Simulation summary

| Formula | Space group | System | Functional | Remark | Result |
|---|---|---|---|---|---|
| wurtzite ZnO | P63mc | P on O's site, net spin 1 μB at charge +2 and 0 μB at charge +1 | DD-r2SCAN | one charge is never the lowest (negative U); such barriers missed their lab check, and real ones can be far lower | Eb,n (classical, CC diagram, q = +2 before capture) 0.25 eV; Marcus barrier height for electron trapping at the defect with charge +2 0.17 eV; Eb (Marcus), hole capture, q = +1 0.13 eV |
| alpha-quartz SiO2 | - | complex formed by phosphorus substituting for silicon and zirconium substituting for silicon, charge 0, spin 1/2, about C1 symmetry, nucleus: O with 1 Si at 1.63 Å, 1 P at 1.73 Å and 1 Zr at 2.76 Å, 1.73 Å from the atom with the most spin | PBEsol on HSE06 geometries | this charge is never the stable one | ¹⁷O A_iso -142 MHz; electron–nuclear dipolar coupling constant T for ¹⁷O (A∥ = A_iso + 2T) -26.5 MHz; ¹⁷O quadrupolar coupling constant CQ -5.50 MHz; integrated spin magnetization in the atom's Voronoi volume 0.172 electrons |
| an extra Ni atom in amorphous Al3O3N | - | charge +1, Fermi level at mid-gap, mean over cells' lowest sites | DD-PBE0 on r2SCAN geometries | not checked against measurements; a learned potential made the glass; the glass settled further in some cells | E_sol vs. isolated Ni atom -2.48 eV |
| bare (111)-oriented nickel surface | - | ordered monolayer of the alkyne C12H5F17 (R-C≡CH → RCC* + ½ H2, R = 1H,1H,2H,2H-perfluorodecyl), 2.75 molecules per nm², 1 per cell | optB88-vdW on rev-vdW-DF2 geometries | not checked against measurements; uncertain by about 0.2 μB | change in the ferromagnetic slab's spin magnetic moment on monolayer formation -1.5 μB per molecule |
| O interstitial near the amorphous HfO2/amorphous InGaZnO4 interface | - | 6.9 Å into the amorphous InGaZnO4 from interface 2, bonded to 1 In + 1 O + 1 Zn at charge 0, bonded to 1 Ga + 3 Zn at charge -2, Fermi level at the VBM of amorphous InGaZnO4, against O2 molecules | HSE | one site in one model; includes a wider rearrangement of the stack; the defect moves or rebonds away from this site; not converged with the cell's size; its depth differs with its charge; not checked against measurements | E_f (q = -2) 4.30 eV |
| amorphous oxide of Ga and Zn in the atomic ratio 1:1 | - | Ga atom (bonded to 4 O; 3.00 Å from the defect) (the higher in shift of 2 such) at interstitial H (charge -1; as a hydroxyl; nearest metals Zn at 2.2 Å, Zn at 2.4 Å, Ga at 2.5 Å, Ga at 3.0 Å and Ga at 3.0 Å) | r²SCAN | not checked against measurements; a learned potential made the glass; metals trap two of the electrons; includes a lasting rearrangement of the glass; without the cell's charged background, about 0.2 eV higher per unit of positive charge; with the core hole its sign may differ | ΔEB(Ga 1s, initial state) with respect to the pristine-film Ga average 0.54 eV; change in the atom's initial-state Ga 1s binding energy on introducing the defect 0.31 eV |
| one Cl atom on free-standing monolayer h-BN, single B vacancy with 3 rim atoms replaced by O | - | - | r2SCAN+rVV10 | bonds of the sheet break open; the atom probably desorbs more easily than it passes | ZPVE correction to the penetration barrier from the adsorption site 0.04 eV |
| ZnTe | #216 | Cd substituting for Zn at the Zn core of a 30° Shockley partial, Burgers vector 1/6⟨112⟩, line along ⟨110⟩, glide plane (111), core structure: glide set, unreconstructed, one defect per 17.3 Å of line | r²SCAN | this method missed its lab check in Si | defect–dislocation interaction energy at defect charge q = 0, with attraction counted as positive 0.11 eV |